r2SCAN+D3(BJ) gives a (100) slab of Zr3Si (P42/n) (slab thickness = 10.9 Å) a work function of 3.48 eV. DFT (LDA) predicts that the (11-20) surface of BeZnO2 (P3m1) (5.9 Å film) has a calculated smallest direct gap of 2.497 eV. DFT-r2SCAN gives TaNbCN (P3m1) a lattice constant a of 3.024 Å and a lattice constant c of 5.498 Å. DFT-PBE predicts that a copper dopant on a zinc site (site 1 of 5) in CdZn5O6 (P3m1) (site fraction 1/15) has a substitution energy of 2.53 eV.